crystal & space group & functional & remark & ΔE_mix vs. Cmmm RuCo2NiSi8 and Cmmm RuIr2NiSi8 [meV atom⁻¹] \\
\hline
RuCoIrNiSi8 & P2/m & PET-OMat-S (machine-learned potential) & doubtful: the cell and its end members may not have kept one structure & 8.265 \\